Crystal & Symmetry & Functional & Result \\
\hline
BaTiNiAs2 & No. 119 & PET-OMat-S (machine-learned potential) & shear modulus (Hill average) 29.83 GPa; Young's modulus (Hill average) 76.86 GPa; elastic constant C11 103.8 GPa; elastic constant C12 39.16 GPa; elastic constant C13 45.77 GPa; elastic constant C33 78.49 GPa \\
SiTe & Cmc21 & DFT (LDA) & shear modulus (Hill average) 20.71 GPa; Young's modulus (Hill average) 51.28 GPa; Poisson's ratio (Hill average) 0.238 \\
CuInSn & No. 131 & MACE-MPA-0 (machine-learned potential) & shear modulus (Hill average) 16.11 GPa; Young's modulus (Hill average) 44.18 GPa; elastic constant C11 75.94 GPa; elastic constant C12 50.13 GPa; elastic constant C13 42.51 GPa; elastic constant C33 90.69 GPa \\
Ca2NiCu & No. 160 & MACE-MPA-0 (machine-learned potential) & shear modulus (Hill average) 12.27 GPa; Young's modulus (Hill average) 31.51 GPa; elastic constant C11 64.97 GPa; elastic constant C12 27.53 GPa; elastic constant C13 8.71 GPa; elastic constant C33 27.15 GPa \\
Ga2S5 & No. 87 & PET-MAD-S 1.6 (machine-learned potential) & shear modulus (Hill average) 28.79 GPa; Young's modulus (Hill average) 65.92 GPa; elastic constant C11 71.91 GPa; elastic constant C12 -10.81 GPa; elastic constant C13 15.94 GPa; elastic constant C33 113.1 GPa \\
CaCu3SiGe3O12 & No. 148 & DFT-PBEsol & shear modulus (Hill average) 135.7 GPa; Young's modulus (Hill average) 339.5 GPa; highest zone-centre vibration of the computed cell 712.7 cm⁻¹; largest spin moment on one atom 0.615 μB; energy of mixing from CaCu3Ge4O12 and CaCu3Si4O12 in the Im-3 structure 5.964 meV/atom; Poisson's ratio (Hill average) 0.251 \\
TiMoSi & No. 189 & PET-OMat-S (machine-learned potential) & shear modulus (Hill average) 83.37 GPa; Young's modulus (Hill average) 217.4 GPa; elastic constant C11 312.3 GPa; elastic constant C12 143.8 GPa; elastic constant C13 130.1 GPa; elastic constant C33 243.8 GPa \\
SrAuCuSi2 & No. 119 & PET-OMAD-S (machine-learned potential) & shear modulus (Hill average) 51.94 GPa; Young's modulus (Hill average) 130.9 GPa; elastic constant C11 159.3 GPa; elastic constant C12 36.08 GPa; elastic constant C13 66.41 GPa; elastic constant C33 169.3 GPa \\
Fe2Bi3SbF16 & No. 8 & PET-OMat-S (machine-learned potential) & shear modulus (Hill average) 22.23 GPa; Young's modulus (Hill average) 57.13 GPa; highest zone-centre vibration of the computed cell 501.7 cm⁻¹; energy of mixing from FeBi2F8 and FeSb2F8 in the C2/m structure 7.142 meV/atom; Poisson's ratio (Hill average) 0.285; longitudinal speed of sound in a polycrystal 3.587 km/s \\
SrY4Se5 & No. 12 & PET-OMat-S (machine-learned potential) & shear modulus (Hill average) 29.16 GPa; Young's modulus (Hill average) 76.00 GPa; Poisson's ratio (Hill average) 0.303; longitudinal speed of sound in a polycrystal 4.328 km/s; transverse speed of sound in a polycrystal 2.300 km/s; elastic Debye temperature 260.8 K \\
Be3ZnTe3S & No. 160 & optPBE-vdW & shear modulus (Hill average) 36.57 GPa; Young's modulus (Hill average) 90.59 GPa; energy of mixing from Be3ZnTe4 and Be3ZnS4 in the P-43m structure 61.27 meV/atom; Poisson's ratio (Hill average) 0.239; longitudinal speed of sound in a polycrystal 4.756 km/s; transverse speed of sound in a polycrystal 2.787 km/s \\
ZrAuCuNi3 & No. 160 & SevenNet-0 (machine-learned potential) & shear modulus (Hill average) 51.58 GPa; Young's modulus (Hill average) 140.4 GPa; highest zone-centre vibration of the computed cell 317.4 cm⁻¹; energy of mixing from ZrAuCu4 and ZrAuNi4 in the F-43m structure -13.71 meV/atom; Poisson's ratio (Hill average) 0.361; longitudinal speed of sound in a polycrystal 4.697 km/s \\
Zr8Au4ZnHg3 & No. 71 & PET-OMAD-S (machine-learned potential) & shear modulus (Hill average) 33.58 GPa; Young's modulus (Hill average) 92.05 GPa; highest zone-centre vibration of the computed cell 198.4 cm⁻¹; energy of mixing from Zr2AuZn and Zr2AuHg in the I4/mmm structure 1.934 meV/atom; Poisson's ratio (Hill average) 0.370; longitudinal speed of sound in a polycrystal 3.730 km/s \\
Fe5AgPt3Ni & No. 25 & PET-OMat-S (machine-learned potential) & shear modulus (Hill average) 99.19 GPa; Young's modulus (Hill average) 233.1 GPa; highest zone-centre vibration of the computed cell 255.1 cm⁻¹; Poisson's ratio (Hill average) 0.175; longitudinal speed of sound in a polycrystal 4.398 km/s; transverse speed of sound in a polycrystal 2.760 km/s \\
MgHgZnCdS4 & No. 8 & PET-OMat-S (machine-learned potential) & shear modulus (Hill average) 20.85 GPa; Young's modulus (Hill average) 55.62 GPa; highest zone-centre vibration of the computed cell 342.1 cm⁻¹; energy of mixing from Hg2ZnCdS4 and Mg2ZnCdS4 in the Cm structure -3.284 meV/atom; Poisson's ratio (Hill average) 0.334; longitudinal speed of sound in a polycrystal 4.263 km/s \\
AgCuGa2Se4 & No. 38 & DFT (r2SCAN) & shear modulus (Hill average) 21.77 GPa; Young's modulus (Hill average) 58.59 GPa; Poisson's ratio (Hill average) 0.345; longitudinal speed of sound in a polycrystal 4.067 km/s; transverse speed of sound in a polycrystal 1.976 km/s; elastic Debye temperature 231.3 K \\
Pd6AgAl2 & No. 69 & MACE-MPA-0 (machine-learned potential) & shear modulus (Hill average) 46.27 GPa; Young's modulus (Hill average) 125.3 GPa; Poisson's ratio (Hill average) 0.354; longitudinal speed of sound in a polycrystal 4.596 km/s; transverse speed of sound in a polycrystal 2.187 km/s; elastic Debye temperature 295.2 K \\
Li6Ce2Bi3As & No. 8 & PET-OMat-S (machine-learned potential) & shear modulus (Hill average) 27.37 GPa; Young's modulus (Hill average) 65.93 GPa; highest zone-centre vibration of the computed cell 378.6 cm⁻¹; energy of mixing from Li3CeAs2 and Li3CeBi2 in the P-3m1 structure 18.50 meV/atom; Poisson's ratio (Hill average) 0.204; longitudinal speed of sound in a polycrystal 3.439 km/s \\
AlInGaTe3 & No. 12 & PET-OMat-S (machine-learned potential) & shear modulus (Hill average) 21.06 GPa; Young's modulus (Hill average) 52.46 GPa; highest zone-centre vibration of the computed cell 240.1 cm⁻¹; Poisson's ratio (Hill average) 0.245; longitudinal speed of sound in a polycrystal 3.250 km/s; transverse speed of sound in a polycrystal 1.887 km/s \\
In4HgTe3 & No. 13 & PET-OMAD-S (machine-learned potential) & shear modulus (Hill average) 13.45 GPa; Young's modulus (Hill average) 36.36 GPa; Poisson's ratio (Hill average) 0.351; longitudinal speed of sound in a polycrystal 2.784 km/s; transverse speed of sound in a polycrystal 1.333 km/s; elastic Debye temperature 146.0 K \\
Na2AgI2Cl & No. 71 & N12 & shear modulus (Hill average) 7.72 GPa; Young's modulus (Hill average) 20.58 GPa; Poisson's ratio (Hill average) 0.333; longitudinal speed of sound in a polycrystal 2.687 km/s; transverse speed of sound in a polycrystal 1.344 km/s; elastic Debye temperature 146.6 K \\
Ca5Ag & No. 12 & PET-MAD-S 1.6 (machine-learned potential) & shear modulus (Hill average) 13.11 GPa; Young's modulus (Hill average) 33.11 GPa; Poisson's ratio (Hill average) 0.263; longitudinal speed of sound in a polycrystal 4.198 km/s; transverse speed of sound in a polycrystal 2.382 km/s; elastic Debye temperature 236.8 K \\
RhPdNiAl & No. 216 & SevenNet-l3i5 (machine-learned potential) & shear modulus (Hill average) 35.15 GPa; Young's modulus (Hill average) 99.62 GPa; elastic constant C11 206.7 GPa; elastic constant C12 196.1 GPa; elastic constant C44 93.32 GPa; Poisson's ratio (Hill average) 0.417 \\
Zr4N4TeSe & No. 12 & PET-OMAD-S (machine-learned potential) & shear modulus (Hill average) 70.87 GPa; Young's modulus (Hill average) 183.0 GPa; highest zone-centre vibration of the computed cell 649.7 cm⁻¹; energy of mixing from Zr2N2Se and Zr2N2Te in the P63/mmc structure 15.40 meV/atom; Poisson's ratio (Hill average) 0.291; longitudinal speed of sound in a polycrystal 6.011 km/s \\
Mg7InSn2 & I4/mmm & PET-OMat-S (machine-learned potential) & shear modulus (Hill average) 16.11 GPa; Young's modulus (Hill average) 42.57 GPa; elastic constant C11 69.57 GPa; elastic constant C12 18.83 GPa; elastic constant C13 31.78 GPa; elastic constant C33 53.27 GPa \\
Pb4CdS5 & No. 71 & PET-MAD-S 1.6 (machine-learned potential) & shear modulus (Hill average) 18.35 GPa; Young's modulus (Hill average) 49.76 GPa; Poisson's ratio (Hill average) 0.356; longitudinal speed of sound in a polycrystal 3.378 km/s; transverse speed of sound in a polycrystal 1.597 km/s; elastic Debye temperature 181.9 K \\
Co3Pd & No. 194 & MEAM (force field) & shear modulus (Hill average) 128.7 GPa; Young's modulus (Hill average) 333.0 GPa; elastic constant C11 512.9 GPa; elastic constant C12 172.1 GPa; elastic constant C13 158.9 GPa; elastic constant C33 428.1 GPa \\
YS2 (yttrium disulfide) & No. 2 & DFT-PBEsol & shear modulus (Hill average) 30.34 GPa; Young's modulus (Hill average) 80.46 GPa; Poisson's ratio (Hill average) 0.326; longitudinal speed of sound in a polycrystal 5.541 km/s; transverse speed of sound in a polycrystal 2.816 km/s; elastic Debye temperature 334.6 K \\
BaSrSb2O7 & No. 38 & MACE-MPA-0 (machine-learned potential) & shear modulus (Hill average) 44.82 GPa; Young's modulus (Hill average) 117.8 GPa; highest zone-centre vibration of the computed cell 726.0 cm⁻¹; Poisson's ratio (Hill average) 0.315; longitudinal speed of sound in a polycrystal 5.380 km/s; transverse speed of sound in a polycrystal 2.798 km/s \\
Li2MgCoF6 & R3 & CAM-B3LYP & shear modulus (Hill average) 42.08 GPa; Young's modulus (Hill average) 107.9 GPa; elastic constant C11 142.8 GPa; elastic constant C12 55.96 GPa; elastic constant C13 52.45 GPa; elastic constant C33 134.7 GPa \\
Mg6STe3Se2 & No. 12 & DFT (r2SCAN) & shear modulus (Hill average) 36.71 GPa; Young's modulus (Hill average) 90.54 GPa; energy of mixing from Mg6SSe5 and Mg6STe5 in the C2/m structure 20.97 meV/atom; Poisson's ratio (Hill average) 0.233; longitudinal speed of sound in a polycrystal 4.930 km/s; transverse speed of sound in a polycrystal 2.908 km/s \\
TaNb3W8 & No. 8 & PET-OMAD-S (machine-learned potential) & shear modulus (Hill average) 91.16 GPa; Young's modulus (Hill average) 243.3 GPa; highest zone-centre vibration of the computed cell 244.0 cm⁻¹; energy of mixing from TaW2 and NbW2 in the Cmcm structure 0.662 meV/atom; Poisson's ratio (Hill average) 0.335; longitudinal speed of sound in a polycrystal 4.725 km/s \\